{"compound": "the reaction 1/2 [RhCl3]2(g) + 3/4 Si2H6(g) → Rh(s) + 3/2 SiCl2(g) + 9/4 H2(g)", "method": "ωB97M(2) with measured sublimation enthalpies", "remark": "the same calculation in ωB97M-V missed its lab check", "ΔH(298 K) of reaction [eV]": -2.47}